With r2SCAN+rVV10, we obtain for a substrate-free Hf$_{0.5}$Zr$_{0.5}$O$_{2}$ film 8 cation layers thick, cut parallel to the (110) plane of the monoclinic P21/c crystal (alternate-plane Hf/Zr ordering, 2×1 lateral supercell, bare surfaces) (remark: this method missed its lab check) an interlayer relaxation between cation layers 7 and 8 relative to the bulk (numbered from the surface with the higher vacuum level) of -16.2 %. Calculations on a slab model of the orthorhombic Pca21 HfO$_{2}$ (011) surface (free-standing, 10 cation layers) (polar along c, both faces bare) with r2SCAN+rVV10 (remark: this method missed its lab check; it may have no barrier to the lower form; only metastable) yield an expansion (+) or contraction (−) of the 7–8 cation layer spacing relative to bulk (numbering starts at the face the polarization points toward) of -5.2 %, an expansion (+) or contraction (−) of the 8–9 cation layer spacing relative to bulk (numbering starts at the face the polarization points toward) of 10.8 % and an expansion (+) or contraction (−) of the 9–10 cation layer spacing relative to bulk (numbering starts at the face the polarization points toward) of -16.6 %. Calculations on a slab model of the orthorhombic Pca21 ZrO$_{2}$ (011) surface (free-standing, 8 cation layers) (polar axis ∥ c, double-sided H$_{2}$O adsorption at 1 per 38 Å² per face) with r2SCAN+rVV10 (remark: not checked against measurements; it may have no barrier to the lower form; only metastable) yield an expansion (+) or contraction (−) of the 7–8 cation layer spacing relative to bulk (numbering starts at the face the polarization points toward) of -11.1 %.